When the gas-phase reaction Nb(SiMe3)F4 → NbF4 + SiMe3 is calculated with a collision-limit estimate on CCSD(T)//PBE0-D3(BJ) (remark: not checked against measurements), the log10 of an upper bound on the high-pressure rate constant in s⁻¹ (200 °C) is -3.5, the log10 of an upper bound on the high-pressure rate constant in s⁻¹ (300 °C) is 0.4 and the log10 of an upper bound on the high-pressure rate constant in s⁻¹ (400 °C) is 3.1.